Simulation summary

| formula | case | method | remark | result |
|---|---|---|---|---|
| amorphous mixed oxide of indium, gallium and zinc in the atomic proportions 1:2:1 | O atom (neighbours Ga at 1.84 Å (which has 4 O), Zn at 1.95 Å (4 O), Ga at 1.98 Å (5 O)), defect-free, quenched sample 4, 1 eV broadening, energy scale calibrated to ZnO's measured peak | r2SCAN with a full core hole | such values missed their lab check; a learned potential made the glass | photon energy at which the O K-edge absorption cross section first reaches 0.25 Mb 532.43 eV; centre of gravity of the oxygen K-edge X-ray absorption spectrum over 528–548 eV 538.71 eV; O K-edge XANES peak energy (peak 1 of 4) 534.2 eV; position of the 2nd of 4 oxygen K-edge absorption peaks 539.8 eV; O K-edge absorption peak energy (3rd of 4 peaks) 542.5 eV; photon energy of the 4th of 4 absorption maxima at the oxygen K edge 546.4 eV |
| substitutional Mn on the Al site at the Σ5(310)[001] symmetric tilt grain boundary of CsCl-type RuAl | 1.18 solute atoms per nm² | r2SCAN | - | minimum Mn–Al separation 2.52 Å; minimum Mn–Ru separation 2.55 Å; Mn solute Bader net charge 0.51 e; extra boundary-normal displacement of the grains compared with the clean boundary (positive = expansion) 0.00 Å; μ(Mn solute) 3.67 μB |
| gas-phase ion-pair dissociation e⁻ + GeF₂(NH₂)₂ → GeF(NH₂)₂⁺ + F⁻ + e⁻ | - | B2GP-PLYP-D3(BJ)//ωB97X-D3(BJ) | not checked against measurements | thermochemical onset at 0 K 9.28 eV |
| Heusler Ni₂CuSn | r2SCAN structure | HSE06 + Boltzmann transport with a constant mean free path | the same calculation in r2SCAN missed its lab check; the lattice has imaginary phonons at 295 K in one or more functionals | low-field ordinary Hall constant at 295 K (positive if hole-like) 0.093 ×10⁻¹⁰ m³/C |
| Sn on Ga's site in free-standing monolayer GaS | - | HSE06 | - | favoured charge state q for EF in the middle of the gap 1 e; q_max (stable charge states) 1 e; q_min (stable charge states) -1 e |
| adsorbate-free Mo (110) facet | In atom (in CH3In; bonded to C, and to 4 Mo of the surface) of reacted InMe3 (split into CH3In (on Mo) and 2 × CH3 (on Mo)), coverage 0.89 per nm² | RPBE ΔSCF on r2SCAN+rVV10 geometries | not checked against measurements; other products may be lower | core-level In 3d5/2 binding-energy shift (relative to In bonded to 3 C in gaseous InMe3, after adding the adsorbate-free surface's work function) -2.45 eV |
| zinc-blende indium(III) phosphide | substitutional tantalum on the indium site (Ta(In)), neutral, 2 unpaired electrons | r2SCAN | - | nearest-neighbor Ta–P distance (4 P atoms) 2.45 Å; spring constant along the Ta–P axis for each of the 4 nearest P atoms 8.3 eV/Å² |
| reaction SiH* → H* + Si* on Si-terminated HfSi(210) (axes b < c < a) | - | optB88-vdW//rev-vdW-DF2 | not checked against measurements | energy of reaction with all species adsorbed separately -0.02 eV |
| anatase TiO₂(101), initially without adsorbates, modified by swapping 1.7 O per square nanometre for 2 Cl apiece | 1.16 nm² cell | RPBE//r2SCAN+rVV10 | - | shift of the vacuum level from the unmodified surface, relative to the potential deep in the slab 0.83 eV |
| gaseous MoH2Cl4 | name: tetrachlorodihydridomolybdenum | r2SCAN-D4//ωB97X-D3(BJ) | not checked against measurements | anion VDE (rearranged anion structure) 2.86 eV |
| the gas-phase dissociation RuI(CO) → RuI + CO | - | ωB97M-V//ωB97X-D3(BJ) | not checked against measurements; a ground state's spin is unsure | dissociation energy at 0 K 1.57 eV |
| amorphous mixed oxide of indium, gallium and zinc in the atomic proportions 4:1:1 | O atom (neighbours Ga at 1.97 Å (which has 5 O), Zn at 2.12 Å (5 O), In at 2.19 Å (5 O), In at 2.23 Å (6 O)), defect-free, quenched sample 4, 1 eV broadening, energy scale calibrated to ZnO's measured peak | r2SCAN with a full core hole | such values missed their lab check; a learned potential made the glass | photon energy of the 5th of 5 absorption maxima at the oxygen K edge 544.7 eV |